Computed values

With MACE-MPA-0 (machine-learned potential), we obtain for Ti2TaSn (Ama2) a G_VRH of 45.54 GPa, a VRH Young's modulus of 122.3 GPa, a ν_VRH of 0.343, a polycrystalline longitudinal sound velocity of 4.584 km/s, a transverse sound velocity vt of the polycrystalline aggregate of 2.241 km/s and a ΘD (elastic) of 285.4 K.

Calculations on TaCoNi (Imma) with EAM (force field) yield a G_VRH of 70.88 GPa, a VRH Young's modulus of 188.3 GPa, a max. Γ phonon freq. (computed cell) of 420.4 1/cm, a ν_VRH of 0.328, a polycrystalline longitudinal sound velocity of 4.641 km/s and a transverse sound velocity vt of the polycrystalline aggregate of 2.347 km/s.